{"compound": "unfunctionalized AlN(10-10)", "system": "ordered monolayer of the alcohol C8H18O (R-OH → RO* + H*, R = octyl, H* on a surface anion), 4.32 × 10¹⁴ molecules/cm², 2 per cell", "method": "BEEF-vdW on rev-vdW-DF2 geometries", "remark": "not checked against measurements", "reaction energy per molecule (from the uncoated surface and the gas, negative if favourable) [eV]": -3.38}
{"compound": "bare Cu(100) substrate", "system": "ordered monolayer of C6H6O (R-OH → RO* + ½ H2, R = phenyl), 4.51 × 10¹⁴ molecules/cm², 2 per cell", "method": "r2SCAN+rVV10 on rev-vdW-DF2 geometries", "remark": "not checked against measurements", "reaction energy per molecule (from the uncoated surface and the gas, negative if favourable) [eV]": -0.99, "work function of the uncoated surface [eV]": 4.65}
{"compound": "unfunctionalized GaN(10-10)", "system": "ordered monolayer of the phosphonic acid C10H6F17O3P (R-PO(OH)2 → RPO3H* + H*, R = 1H,1H,2H,2H-perfluorodecyl, H* on a surface anion), 2.03 × 10¹⁴ molecules/cm², 1 per cell", "method": "rev-vdW-DF2", "remark": "not checked against measurements; protons moved, so the layer isn't quite the equation's product", "reaction energy per molecule (from the uncoated surface and the gas, negative if favourable) [eV]": -5.80, "reaction energy per area (from the uncoated surface and the gas, negative if favourable) [eV/nm²]": -11.8}
{"compound": "bare Ir(111) substrate", "system": "ordered monolayer of the alcohol C4H10O (R-OH → RO* + ½ H2, R = butyl), 5.24 × 10¹⁴ molecules/cm², 1 per cell", "method": "rev-vdW-DF2", "remark": "not checked against measurements; a thicker slab probably binds a little more strongly", "reaction energy per molecule (from the uncoated surface and the gas, negative if favourable) [eV]": -0.30, "reaction energy per area (from the uncoated surface and the gas, negative if favourable) [eV/nm²]": -1.6}
{"compound": "bare Al(111) substrate", "system": "ordered monolayer of the sulfonic acid C6H6O3S (R-SO3H → RSO3* + ½ H2, R = phenyl), 4.15 × 10¹⁴ molecules/cm², 2 per cell", "method": "optB88-vdW on rev-vdW-DF2 geometries", "remark": "not checked against measurements; a thicker slab binds a little more weakly", "reaction energy per molecule (from the uncoated surface and the gas, negative if favourable) [eV]": -2.54}
{"compound": "unfunctionalized RuAl(110)", "system": "ordered monolayer of the thiol C12H10S (R-SH → RS* + ½ H2, R = biphenyl-4-yl), 3.99 × 10¹⁴ molecules/cm², 2 per cell", "method": "rev-vdW-DF2", "remark": "not checked against measurements; r2SCAN+rVV10's magnetism here may be an artefact", "reaction energy per molecule (from the uncoated surface and the gas, negative if favourable) [eV]": -2.73, "reaction energy per area (from the uncoated surface and the gas, negative if favourable) [eV/nm²]": -10.9, "work function of the uncoated surface [eV]": 4.94}
{"compound": "uncovered (110) surface of TiO2 with the rutile structure", "system": "ordered monolayer of the alcohol C18H38O (R-OH → RO* + H*, R = octadecyl, H* on a surface anion), 3.49 × 10¹⁴ molecules/cm², 2 per cell", "method": "BEEF-vdW on rev-vdW-DF2 geometries", "remark": "not checked against measurements; sensitive to the slab's thickness; protons moved, so the layer isn't quite the equation's product", "reaction energy per molecule (from the uncoated surface and the gas, negative if favourable) [eV]": -1.95}
{"compound": "pristine (010) surface of β-Ga2O3", "system": "ordered monolayer of the sulfonic acid C18H38O3S (R-SO3H → RSO3* + H*, R = octadecyl, H* on a surface anion), 2.91 × 10¹⁴ molecules/cm², 2 per cell", "method": "BEEF-vdW on rev-vdW-DF2 geometries", "remark": "not checked against measurements; the uncoated surface has a lower, rebuilt form", "reaction energy per molecule (from the uncoated surface and the gas, negative if favourable) [eV]": -3.77}